Crystal & Method & Remark & Result \\
\hline
RhRu/a-HfO$_{2}$ stack & DFT (r2SCAN) & a learned potential made the glass & Φ$_{m}$ of the separated electrode 4.557 eV; work of separation with slabs frozen at the interface geometry 1.872 J/m² \\
Ba3Nb on amorphous Al2O3 & DFT (r2SCAN) & a learned potential made the glass & Φ$_{m}$ of the separated electrode 2.283 eV \\
Ta3Ni on amorphous HfO2 & DFT (r2SCAN) & a learned potential made the glass & Φ$_{m}$ of the separated electrode 4.051 eV; work of separation with slabs frozen at the interface geometry 3.333 J/m² \\
crystalline Ti$_{3}$HfN$_{4}$/a-ZrO$_{2}$ stack, with 4.5 O/nm² at the interface & DFT (r2SCAN) & a learned potential made the glass & Φ$_{m}$ of the separated electrode 5.983 eV \\
largely disordered HfNi/a-HfO$_{2}$ stack, with 7 O/nm² at the interface & DFT (r2SCAN) & a learned potential made the glass & Φ$_{m}$ of the separated electrode 4.675 eV \\
crystalline Ti$_{3}$TaN$_{4}$/a-HfO$_{2}$ stack & DFT (r2SCAN) & a learned potential made the glass & Φ$_{m}$ of the separated electrode 2.752 eV; work of separation with slabs frozen at the interface geometry 1.908 J/m² \\
crystalline MoNbC$_{2}$/a-HfSiO$_{4}$ stack, with 2 O/nm² at the interface & DFT (r2SCAN) & a learned potential made the glass & Φ$_{m}$ of the separated electrode 5.478 eV; work of separation with slabs frozen at the interface geometry 1.657 J/m² \\
LaZr/a-HfO$_{2}$ stack & DFT (r2SCAN) & a learned potential made the glass & Φ$_{m}$ of the separated electrode 2.772 eV; work of separation with slabs frozen at the interface geometry 2.949 J/m² \\
crystalline TiWC$_{2}$/a-HfO$_{2}$ stack, with 4.5 O/nm² at the interface & DFT (r2SCAN) & a learned potential made the glass & Φ$_{m}$ of the separated electrode 5.254 eV \\
crystalline AlTa/a-ZrO$_{2}$ stack & DFT (r2SCAN) & a learned potential made the glass & Φ$_{m}$ of the separated electrode 4.270 eV; work of separation with slabs frozen at the interface geometry 3.042 J/m² \\
crystalline WAlC$_{2}$/a-Al$_{2}$O$_{3}$ stack, with 2 O/nm² at the interface & DFT (r2SCAN) & a learned potential made the glass & Φ$_{m}$ of the separated electrode 4.700 eV; work of separation with slabs frozen at the interface geometry 2.527 J/m² \\
largely disordered La3Mg on amorphous ZrO2 & DFT (r2SCAN) & a learned potential made the glass & Φ$_{m}$ of the separated electrode 2.814 eV; work of separation with slabs frozen at the interface geometry 3.723 J/m² \\
crystalline Ta/a-HfO$_{2}$ stack, with 4.5 O/nm² at the interface & DFT (r2SCAN) & a learned potential made the glass & Φ$_{m}$ of the separated electrode 4.447 eV; work of separation with slabs frozen at the interface geometry 3.167 J/m² \\
Au$_{3}$Mo/a-HfO$_{2}$ stack & DFT (r2SCAN) & a learned potential made the glass & Φ$_{m}$ of the separated electrode 4.784 eV; work of separation with slabs frozen at the interface geometry 0.847 J/m² \\
Bi$_{3}$Co/a-HfO$_{2}$ stack & DFT (r2SCAN) & a learned potential made the glass & Φ$_{m}$ of the separated electrode 4.070 eV; work of separation with slabs frozen at the interface geometry 0.200 J/m² \\
ScZn/a-Al$_{2}$O$_{3}$ stack & DFT (r2SCAN) & a learned potential made the glass & Φ$_{m}$ of the separated electrode 3.140 eV; work of separation with slabs frozen at the interface geometry 3.349 J/m² \\